DFT results

| Compound | Space group | System | Theory | Remark | Result |
|---|---|---|---|---|---|
| HfO2 | Pca2_1, orthorhombic | Ti at the Hf position, net spin moment: 2 μB for charge +2, 1 μB for charge +1 | DD-r²SCAN | the same atoms are lower as another defect; such values missed their lab check | classical (Franck-Condon) emission energy for radiative electron capture at charge +2 4.63 eV; E_opt (vertical), hole photoionization to the valence band from charge +2 2.25 eV |
| 4H-CSi | - | silicon divacancy, first defect on the hexagonal (h) and second on the cubic (k) Si site, net magnetic moment 6 μB at q = -2 and 5 μB at q = -3, not the lowest-energy form but a metastable one at q = -2 and -3 | r²SCAN | the same atoms are lower as another defect; the pair isn't bound at some charges; such energies were too low in their lab check | classical (Franck-Condon) emission energy for radiative electron capture at charge -2 0.08 eV; vertical photoionization energy for electron emission from charge state -3 0.59 eV; vertical transition energy for radiative hole capture, initial charge state -3 2.02 eV; E_opt (vertical), hole photoionization to the valence band from charge -2 2.53 eV |